Simulation summary

Task: estimate the r2SCAN result for neutral V_Mg (site 1 of 3) in MgZnO2 (space group No. 156) (36-atom cell) (remark: doubtful: the moment doesn't fit the electron count, so bands are partly filled on this k-mesh).
Answer: total magnetization of the cell 1.75 Bohr magnetons and max. atomic spin moment ms 0.386 Bohr magnetons

Q: What does PBE give for neutral V_Na in α-sodium aluminum dioxide (under +1.2% of biaxial strain in the (0001) plane (on the ordered crystal's own axes), 28-atom cell)?
A: The total magnetization of the cell is 1 Bohr magnetons and the max. atomic spin moment ms is 0.064 Bohr magnetons.

Task: estimate the LDA result for neutral V_Ge in Ge3Si3N8 (space group No. 146) (28-atom cell).
Answer: total magnetization of the cell 4 Bohr magnetons

Q: What does PBEsol give for I substituting for Te (3-fold site) in a sheet of GeSb2Se2Te2 (1 in 8) (remark: doubtful: the moment doesn't fit the electron count, so bands are partly filled on this k-mesh)?
A: The total magnetization of the cell is 0.533 Bohr magnetons and the max. atomic spin moment ms is 0.024 Bohr magnetons.